Computed values

* h-boron nitride in P63/mmc, defect pair of carbon at the nitrogen position and carbon at the nitrogen position, at the measured lattice, charge -1, spin 1/2, about C2v symmetry, nucleus: B with 1 N at 1.47 Å and 2 C at 1.48 Å, 1.48 Å from the atom with the most spin: PBEsol on HSE06 geometries isotropic component of the boron-11 hyperfine interaction -16.2 MHz, b(¹¹B) (A∥ = a + 2b) -1.87 MHz, boron-11 quadrupole coupling constant (QCC) 3.90 MHz, Voronoi spin population of the atom -0.010 electrons